Formula	Case	Functional	Remark	Decimal logarithm of the rate constant k in reciprocal seconds at 200 °C	Decimal logarithm of the rate constant k in reciprocal seconds at 300 °C	Decimal logarithm of the rate constant k in reciprocal seconds at 400 °C
outward C diffusion at Mo(111)	1.9 C atoms/nm², from the lowest-energy site at a depth of 2.15–4.3 Å to the lowest-energy site within 2.15 Å below the surface	r2SCAN+rVV10 + harmonic transition-state theory on rescaled rev-vdW-DF2 geometries and vibrations	the same calculation in rev-vdW-DF2 missed its lab check	-5.2	-2.0	0.3